Simulation summary

In2 Ni1 (Fddd) was studied in r2SCAN meta-GGA, where its interband ε2 (3 eV) equals 26 and its interband ε2 (5 eV) equals 6.2.

C16H14CdO7 (P-1) was studied in r2SCAN+rVV10 shifted to the HSE06 gap, where its onset of direct absorption at 1 per μm equals 3.74 eV, its calculated onset above band gap equals 0.05 eV, its onset of direct absorption at 10 per μm equals 3.76 eV, its direct absorption at 589 nm equals 0.00 per μm and its efficiency of an ideal solar cell 0.5 μm thick by direct absorption equals 0.4 %.

Ga1 Mg6 Ni2 (Immm) was studied in r2SCAN meta-GGA, where its mean Bader basin volume (Mg) equals 8.1 Å³, its mean Bader basin volume (Ni) equals 37.2 Å³ and its mean Bader basin volume (Ga) equals 41.0 Å³.

Gd1 La2 Mg3 Pt1 Rh2 (Amm2) was studied in r2SCAN meta-GGA, where its sizes of spin moments (with spin-orbit coupling, Gd) equals 7.10 μB and its net spin moment (with spin-orbit coupling) equals 7.40 μB per formula unit.